Relaxed structures from a DFT study of MeOH adsorbed on chlorinated α-Al2O3(0001), with 5.1 terminal Cl and 5.1 bridging OH per nm²

They can include metastable forms and reference structures, such as a clean host or a free molecule. Learned potentials proposed many of the starting structures, and made any amorphous part.

A slab (Al56CCl14H18O85), relaxed in r2SCAN+rVV10 with the first 49 atoms held:
174
Lattice="12.5758 0 0 -6.2879 10.891 0 0 0 29" pbc="T T F"
Cl 7.958 1.451 5
Cl 3.473 2.996 5
Cl -1.035 4.543 5
Cl 7.07 6.114 5
Cl 2.557 7.667 5
Cl -1.926 9.218 5
Cl 6.163 10.778 5.001
H 1.761 1.189 6.833
H 9.84 2.751 6.829
H 5.354 4.301 6.833
H 0.86 5.86 6.831
H -3.632 7.416 6.831
H 4.453 8.972 6.831
H -0.038 10.528 6.832
Al 7.937 1.525 7.087
Al 3.446 3.079 7.087
Al -1.046 4.635 7.087
Al 7.04 6.192 7.087
Al 2.547 7.748 7.087
Al -1.944 9.303 7.087
Al 6.141 10.86 7.087
O 1.212 1.088 7.631
O 9.296 2.645 7.631
O 4.805 4.2 7.631
O 0.312 5.756 7.629
O -4.177 7.312 7.631
O 3.905 8.868 7.629
O -0.585 10.424 7.63
O 10.987 0.624 7.8
O 3.785 1.535 7.829
O 6.496 2.179 7.801
O -0.706 3.09 7.828
O 2.005 3.735 7.8
O 7.378 4.646 7.828
O -2.487 5.291 7.801
O 2.886 6.202 7.827
O 5.598 6.847 7.8
O -1.605 7.758 7.828
O 1.106 8.403 7.801
O 6.479 9.314 7.828
O -3.385 9.959 7.801
O 1.988 10.87 7.827
Al 5.338 1.126 8.641
Al 0.847 2.682 8.64
Al 8.931 4.238 8.641
Al 4.44 5.794 8.639
Al -0.051 7.349 8.64
Al -4.543 8.906 8.641
Al 3.542 10.462 8.64
Al 2.735 0.519 8.987
Al 10.82 2.076 8.986
Al 6.328 3.632 8.984
Al 1.835 5.188 8.986
Al -2.655 6.746 8.989
Al 5.429 8.299 8.984
Al 0.937 9.855 8.987
O 4.306 0.078 9.882
O 6.745 0.546 9.911
O 9.61 0.966 9.919
O -0.182 1.633 9.883
O 2.254 2.102 9.911
O 5.119 2.519 9.921
O 7.901 3.192 9.879
O 10.342 3.659 9.916
O 0.626 4.077 9.924
O 3.406 4.746 9.877
O 5.847 5.212 9.903
O 8.712 5.63 9.921
O -1.083 6.304 9.889
O 1.354 6.768 9.915
O 4.216 7.187 9.918
O 7.005 7.859 9.875
O -3.13 8.33 9.918
O -0.274 8.74 9.929
O 2.51 9.412 9.88
O 4.947 9.881 9.908
O -4.759 10.301 9.923
Al 8.072 1.56 10.731
Al 3.58 3.115 10.728
Al -0.911 4.67 10.741
Al 7.171 6.228 10.728
Al 2.68 7.781 10.738
Al -1.809 9.343 10.748
Al 6.275 10.888 10.736
Al 5.406 1.031 11.244
Al 0.918 2.578 11.245
Al 9.003 4.149 11.246
Al 4.507 5.7 11.236
Al 3.614 10.361 11.244
Al 0.012 7.253 11.252
Al -4.472 8.809 11.25
O 5.83 6.706 12.045
O 6.56 9.416 12.041
O 8.363 0.071 12.05
O 11.222 0.491 12.062
O 1.095 0.954 12.118
O 3.865 1.623 12.055
O 6.734 2.048 12.068
O 9.174 2.515 12.1
O -0.616 3.183 12.066
O 2.233 3.598 12.071
O 4.68 4.07 12.088
O 7.463 4.739 12.059
O -2.248 5.16 12.079
O 0.193 5.621 12.119
O 2.968 6.294 12.058
O 8.29 7.175 12.086
O -1.525 7.85 12.093
O 1.339 8.266 12.074
O 3.786 8.73 12.105
O -3.155 9.818 12.093
O -0.708 10.285 12.094
Al 2.665 0.501 13.032
Al 10.744 2.069 12.994
Al 6.251 3.641 12.995
Al 1.768 5.179 13.01
Al -2.741 6.752 13.027
Al 5.374 8.286 13.008
Al 0.862 9.849 12.988
Al 8.145 1.47 13.326
Al 3.646 3.023 13.312
Al -0.847 4.577 13.34
Al 7.241 6.152 13.32
Al 2.758 7.688 13.338
Al 6.34 10.789 13.329
Al -1.752 9.255 13.361
O 5.194 2.631 14.134
O 6.993 0.41 14.163
O 9.69 1.056 14.153
O 2.503 1.973 14.187
O -2.006 3.527 14.183
O 0.702 4.161 14.198
O 6.089 5.1 14.187
O 8.785 5.729 14.16
O 1.595 6.639 14.189
O 4.301 7.275 14.169
O 6.871 7.77 14.198
O -0.187 8.84 14.172
O 5.172 9.757 14.177
O -4.713 10.39 14.203
O -0.331 1.507 14.332
O 3.274 4.62 14.305
O -2.908 8.224 14.268
O -2.075 10.859 14.331
O 7.773 3.055 14.367
O -1.215 6.169 14.367
O 2.383 9.281 14.353
Al 5.555 1.088 14.845
Al 1.042 2.592 14.871
Al 9.126 4.183 14.891
Al 4.638 5.73 14.9
Al 0.148 7.287 14.885
Al 3.736 10.402 14.89
Al -4.35 8.877 15.047
H 11.693 1.4 15.126
H 2.766 4.513 15.127
H 6.42 7.633 15.058
H 1.822 9.184 15.142
H 7.24 2.92 15.173
H -1.75 6.048 15.171
H -2.573 10.672 15.188
O -3.385 10.24 16.423
H 2.275 0.076 16.599
Cl 5.785 1.362 16.923
Cl 7.356 8.059 16.888
Cl 1.082 2.317 16.975
Cl 9.187 4.284 16.984
Cl 4.383 5.594 16.977
Cl 0.122 7.338 16.989
Cl 3.721 10.499 16.983
H -1.913 9.191 17.405
C -2.733 9.851 17.679
H -2.353 10.747 18.157
H -3.457 9.328 18.295

A slab (Al56CCl14H18O85), relaxed in r2SCAN+rVV10 with the first 49 atoms held:
174
Lattice="12.5758 0 0 -6.2879 10.891 0 0 0 29" pbc="T T F"
Cl 7.958 1.451 5
Cl 3.473 2.996 5
Cl -1.035 4.543 5
Cl 7.07 6.114 5
Cl 2.557 7.667 5
Cl -1.926 9.218 5
Cl 6.163 10.778 5.001
H 1.761 1.189 6.833
H 9.84 2.751 6.829
H 5.354 4.301 6.833
H 0.86 5.86 6.831
H -3.632 7.416 6.831
H 4.453 8.972 6.831
H -0.038 10.528 6.832
Al 7.937 1.525 7.087
Al 3.446 3.079 7.087
Al -1.046 4.635 7.087
Al 7.04 6.192 7.087
Al 2.547 7.748 7.087
Al -1.944 9.303 7.087
Al 6.141 10.86 7.087
O 1.212 1.088 7.631
O 9.296 2.645 7.631
O 4.805 4.2 7.631
O 0.312 5.756 7.629
O -4.177 7.312 7.631
O 3.905 8.868 7.629
O -0.585 10.424 7.63
O 10.987 0.624 7.8
O 3.785 1.535 7.829
O 6.496 2.179 7.801
O -0.706 3.09 7.828
O 2.005 3.735 7.8
O 7.378 4.646 7.828
O -2.487 5.291 7.801
O 2.886 6.202 7.827
O 5.598 6.847 7.8
O -1.605 7.758 7.828
O 1.106 8.403 7.801
O 6.479 9.314 7.828
O -3.385 9.959 7.801
O 1.988 10.87 7.827
Al 5.338 1.126 8.641
Al 0.847 2.682 8.64
Al 8.931 4.238 8.641
Al 4.44 5.794 8.639
Al -0.051 7.349 8.64
Al -4.543 8.906 8.641
Al 3.542 10.462 8.64
Al 2.735 0.52 8.988
Al 10.819 2.077 8.983
Al 6.326 3.633 8.986
Al 1.837 5.189 8.989
Al -2.656 6.744 8.984
Al 5.429 8.299 8.988
Al 0.938 9.854 8.986
O 4.309 0.077 9.884
O 6.745 0.546 9.911
O 9.61 0.963 9.92
O -0.183 1.635 9.878
O 2.257 2.103 9.916
O 5.117 2.521 9.925
O 7.897 3.19 9.878
O 10.339 3.656 9.904
O 0.628 4.074 9.92
O 3.408 4.748 9.889
O 5.845 5.213 9.915
O 8.707 5.632 9.919
O -1.08 6.303 9.875
O 1.362 6.774 9.917
O 4.217 7.184 9.928
O 7.001 7.856 9.881
O -3.137 8.325 9.909
O -0.267 8.745 9.923
O 2.51 9.414 9.882
O 4.949 9.882 9.911
O -4.763 10.301 9.92
Al 12.563 0.005 10.731
Al 8.071 1.559 10.728
Al 3.58 3.115 10.741
Al -0.914 4.672 10.728
Al 7.171 6.226 10.739
Al 2.682 7.787 10.747
Al -1.809 9.332 10.736
Al 5.409 1.022 11.245
Al 0.919 2.593 11.245
Al 8.998 4.144 11.237
Al 0.019 7.253 11.25
Al -4.47 8.805 11.244
Al 3.609 10.366 11.243
Al 4.503 5.697 11.252
O -2.255 5.15 12.045
O -1.525 7.861 12.041
O 8.356 0.067 12.055
O 11.225 0.492 12.068
O 1.089 0.96 12.101
O 3.875 1.627 12.066
O 6.724 2.042 12.072
O 9.171 2.514 12.088
O -0.621 3.183 12.059
O 2.243 3.604 12.079
O 4.684 4.065 12.119
O 7.46 4.738 12.059
O 0.206 5.619 12.085
O 2.966 6.294 12.092
O 5.83 6.71 12.074
O 8.277 7.174 12.106
O 1.337 8.262 12.093
O 3.783 8.729 12.094
O 6.567 9.406 12.051
O -3.15 9.827 12.062
O -0.702 10.289 12.118
Al 2.66 0.513 12.994
Al 10.743 2.085 12.995
Al 6.26 3.623 13.011
Al 1.75 5.197 13.027
Al -2.711 6.73 13.009
Al 5.353 8.293 12.988
Al 0.868 9.836 13.033
Al 8.137 1.467 13.312
Al 3.644 3.021 13.34
Al -0.843 4.596 13.32
Al 7.25 6.132 13.338
Al -1.745 9.233 13.33
Al -6.228 10.806 13.326
Al 2.74 7.699 13.361
O 9.686 1.075 14.133
O 6.995 0.417 14.188
O 2.486 1.971 14.184
O 5.194 2.606 14.198
O -1.995 3.544 14.187
O 0.701 4.173 14.159
O 6.086 5.083 14.189
O 8.793 5.719 14.17
O -1.213 6.214 14.198
O 4.304 7.284 14.173
O -2.912 8.201 14.177
O -0.222 8.835 14.204
O 5.197 9.745 14.163
O -4.682 10.392 14.154
O 7.766 3.064 14.306
O 1.583 6.668 14.268
O 2.417 9.303 14.331
O -2.127 10.842 14.332
O -0.312 1.499 14.368
O 3.276 4.613 14.367
O 6.874 7.725 14.353
Al 3.758 10.424 14.845
Al 5.533 1.037 14.871
Al 1.041 2.627 14.892
Al 9.13 4.174 14.9
Al 4.639 5.731 14.886
Al -4.349 8.846 14.89
Al 0.141 7.321 15.048
H 7.258 2.957 15.128
H -1.664 6.077 15.058
H 6.315 7.628 15.142
H -2.68 10.736 15.126
H 11.731 1.364 15.174
H 2.741 4.491 15.17
H 1.922 9.114 15.189
O 1.105 8.679 16.422
H 0.48 9.408 16.6
Cl -0.731 6.5 16.887
Cl 3.984 10.698 16.923
Cl 5.574 0.766 16.975
Cl 1.104 2.729 16.984
Cl 8.872 4.035 16.977
Cl 4.613 5.779 16.989
Cl -4.368 8.942 16.984
H 2.567 7.613 17.4
C 1.758 8.284 17.676
H 2.152 9.175 18.152
H 1.03 7.772 18.297

A slab (Al56CCl14H18O85), relaxed in r2SCAN+rVV10 with the first 49 atoms held:
174
Lattice="12.5758 0 0 -6.2879 10.891 0 0 0 29" pbc="T T F"
Cl 7.958 1.451 5
Cl 3.473 2.996 5
Cl -1.035 4.543 5
Cl 7.07 6.114 5
Cl 2.557 7.667 5
Cl -1.926 9.218 5
Cl 6.163 10.778 5.001
H 1.761 1.189 6.833
H 9.84 2.751 6.829
H 5.354 4.301 6.833
H 0.86 5.86 6.831
H -3.632 7.416 6.831
H 4.453 8.972 6.831
H -0.038 10.528 6.832
Al 7.937 1.525 7.087
Al 3.446 3.079 7.087
Al -1.046 4.635 7.087
Al 7.04 6.192 7.087
Al 2.547 7.748 7.087
Al -1.944 9.303 7.087
Al 6.141 10.86 7.087
O 1.212 1.088 7.631
O 9.296 2.645 7.631
O 4.805 4.2 7.631
O 0.312 5.756 7.629
O -4.177 7.312 7.631
O 3.905 8.868 7.629
O -0.585 10.424 7.63
O 10.987 0.624 7.8
O 3.785 1.535 7.829
O 6.496 2.179 7.801
O -0.706 3.09 7.828
O 2.005 3.735 7.8
O 7.378 4.646 7.828
O -2.487 5.291 7.801
O 2.886 6.202 7.827
O 5.598 6.847 7.8
O -1.605 7.758 7.828
O 1.106 8.403 7.801
O 6.479 9.314 7.828
O -3.385 9.959 7.801
O 1.988 10.87 7.827
Al 5.338 1.126 8.641
Al 0.847 2.682 8.64
Al 8.931 4.238 8.641
Al 4.44 5.794 8.639
Al -0.051 7.349 8.64
Al -4.543 8.906 8.641
Al 3.542 10.462 8.64
Al 2.735 0.52 8.986
Al 10.817 2.077 8.986
Al 6.33 3.63 8.989
Al 1.836 5.188 8.984
Al -2.656 6.745 8.986
Al 5.429 8.3 8.986
Al 0.937 9.856 8.986
O 4.307 0.078 9.881
O 6.747 0.545 9.914
O 9.613 0.967 9.926
O -0.188 1.637 9.879
O 2.253 2.104 9.909
O 5.121 2.521 9.92
O 7.906 3.187 9.888
O 10.339 3.657 9.916
O 0.625 4.075 9.923
O 3.409 4.746 9.877
O 5.85 5.213 9.912
O 8.711 5.632 9.922
O -1.086 6.303 9.881
O 1.354 6.767 9.903
O 4.219 7.185 9.917
O 7.002 7.859 9.882
O -3.136 8.326 9.915
O -0.277 8.743 9.922
O 2.511 9.417 9.875
O 4.953 9.886 9.912
O -4.764 10.297 9.923
Al 12.562 0.01 10.732
Al 3.58 3.114 10.729
Al -0.914 4.672 10.735
Al 7.174 6.224 10.732
Al 2.678 7.784 10.726
Al -1.81 9.34 10.742
Al 8.075 1.552 10.75
Al 5.416 1.027 11.246
Al 0.91 2.592 11.242
Al 4.509 5.7 11.241
Al 0.012 7.256 11.24
Al -4.477 8.809 11.244
Al 3.612 10.366 11.25
Al 9.006 4.129 11.252
O 3.873 1.629 12.045
O 1.335 8.262 12.045
O 8.365 0.084 12.055
O 11.217 0.485 12.091
O 1.088 0.951 12.078
O 6.736 2.045 12.07
O 9.185 2.507 12.14
O -0.626 3.179 12.069
O 2.24 3.605 12.068
O 4.683 4.069 12.099
O 7.466 4.735 12.058
O -2.256 5.154 12.072
O 0.187 5.626 12.093
O 2.969 6.291 12.056
O 5.835 6.711 12.067
O 8.277 7.183 12.111
O -1.527 7.852 12.07
O 3.796 8.725 12.073
O 6.559 9.404 12.07
O -3.152 9.822 12.073
O -0.705 10.287 12.11
Al 2.657 0.52 12.972
Al 6.257 3.621 12.993
Al 1.758 5.195 12.996
Al -2.729 6.74 13.013
Al 5.342 8.299 13.004
Al 0.884 9.843 13.013
Al 10.755 2.059 13.063
Al 3.657 3.027 13.323
Al -0.851 4.583 13.324
Al 7.236 6.13 13.325
Al 2.749 7.703 13.316
Al -1.737 9.248 13.348
Al 6.326 10.807 13.324
Al 8.157 1.45 13.361
O 0.703 4.189 14.147
O 4.296 7.279 14.149
O -4.688 10.409 14.148
O 6.974 0.42 14.186
O 9.686 1.045 14.247
O 2.501 1.968 14.153
O 5.201 2.613 14.153
O -1.995 3.542 14.212
O 6.082 5.08 14.177
O 8.784 5.73 14.165
O 1.597 6.654 14.187
O -2.91 8.212 14.219
O -0.192 8.834 14.174
O 2.389 9.317 14.193
O 5.183 9.754 14.23
O -0.282 1.524 14.315
O -1.221 6.183 14.313
O 6.865 7.717 14.344
O -2.111 10.847 14.347
O 7.77 3.061 14.359
O 3.282 4.61 14.363
Al 1.063 2.639 14.84
Al 5.536 1.069 14.892
Al 9.121 4.185 14.892
Al 4.638 5.735 14.885
Al 0.149 7.288 14.904
Al -4.379 8.859 14.866
H 7.207 2.969 15.147
H -1.72 6.066 15.141
H 6.324 7.6 15.144
H 1.933 9.197 15.056
Al 3.759 10.401 15.054
H -2.682 10.77 15.129
H -0.711 1.247 15.177
H 2.748 4.481 15.168
O 11.41 0.378 16.421
H 5.85 10.653 16.627
Cl 1.294 2.811 16.929
Cl 2.752 9.694 16.88
Cl 5.486 1.159 16.985
Cl 9.055 4.253 16.994
Cl 4.685 5.847 16.977
Cl -0.103 7.144 16.982
Cl -4.706 9.06 16.958
H 10.143 1.684 17.38
C 10.988 1.06 17.653
H -0.759 1.667 18.002
H 10.687 0.311 18.378
